DFT results

formula; system; functional; remark; result
H2O(ads) → OH(ads) + H(ads) on Ru(0001) with 1.3 nm⁻² of preadsorbed 2,4-dimethylpentadienyl; 1.59 nm² cell, dmpd: 2,4-dimethylpentadienyl; RPBE//rev-vdW-DF2; not checked against measurements; surface reaction energy ΔE, each adsorbate in its own cell -0.22 eV
elementary step *CH3CHCH → *CH3CCH + *H on the Ni/Si-terminated (010) facet of NiSi in the cell setting with b < a < c; -; rev-vdW-DF2; not checked against measurements; surface reaction energy ΔE, each adsorbate in its own cell -0.14 eV
FSG (SiOF) with 7 at.% F (modeled as Si36F8O68); reaction Si-O + HBr → Si-Br + H-O of one molecule with one Si-O bond, site-averaged over 3 representative bonds; PBE0-D3(BJ) on r²SCAN+rVV10 geometries; "the same calculation in r2SCAN+rVV10 missed its lab check on reaction energies; the glass is a bond-switching model; at some sites the attacked bond doesn't fully break"; reaction energy relative to the gas-phase molecule and the pristine glass (negative = exothermic) 1.15 eV
hydroxylated α-Al2O3(0001) with 15.3 bridging OH/nm²; reaction O-H* + Ir(acac)3 → O-Ir(acac)2* + Hacac (first ligand exchange), lateral cell area of 1.37 nm²; r²SCAN+rVV10; "not checked against measurements; a structure isn't fully relaxed"; energy of reaction from isolated reactants to isolated products, at the best site identified 0.45 eV
As2Se3 in non-crystalline form; reaction Se-Se + HCl → Se-Cl + H-Se of one molecule with one Se-Se bond, representative 2.33 Å Se–Se bond, attacked Se with 1 Se + 1 As neighbours, leaving Se with 1 Se + 1 As at 108° to the bond; r²SCAN on r²SCAN+rVV10 geometries; "the same calculation in r2SCAN+rVV10 missed its lab check on reaction energies; a learned potential made the glass; includes a settling of the glass itself"; reaction energy relative to the gas-phase molecule and the pristine glass (negative = exothermic) 0.52 eV
hydrogen transfer from cyclo[CH(SiH)CHCHCHCH]* to the mixed Si–Ti-terminated C54-TiSi2(131) surface (axes a < b < c), giving cyclo[CH(Si)CHCHCHCH]* + H*; -; optB88-vdW//rev-vdW-DF2; not checked against measurements; surface reaction energy ΔE, each adsorbate in its own cell -0.03 eV
CH3CH2CH3(a) → CH3CH2CH2(a) + H(a) on CoSi2(110)-Co/Si; -; optB88-vdW//rev-vdW-DF2; not checked against measurements; surface reaction energy ΔE, each adsorbate in its own cell 0.10 eV
loss of one H atom from adsorbed CH3N(CH2)CH2 to the Pt(111) surface, leaving CH3N(CH)CH2* and H*; -; RPBE//rev-vdW-DF2; not checked against measurements; surface reaction energy ΔE, each adsorbate in its own cell -0.30 eV